Calculated properties

Crystal	Symmetry	Functional	Remark	Volume [Å³/atom]
D022 ZrAl3	I4/mmm	GGA-PBE	-	17.7
HfSi<sub>4</sub>C<sub>5</sub>	I-4	SevenNet-0 (machine-learned potential)	-	11.4
Co<sub>4</sub>Pt<sub>2</sub>TiNiAl<sub>8</sub>	Imm2	GGA-PBE	-	13.1
Cd<sub>3</sub>ZnSe<sub>3</sub>S	Pm	GGA-PBE	-	27.1
Ce2ZrO6	P-3m1	SevenNet-l3i5 (machine-learned potential)	-	12.8
YInF<sub>6</sub>	C2	r²SCAN	-	19.2
Au<sub>3</sub>CuSn<sub>4</sub>	C2/m	MACE-MPA-0 (machine-learned potential)	-	22.8
BaSrHf2O6	Amm2	r²SCAN+D3(BJ)	doubtful	14.1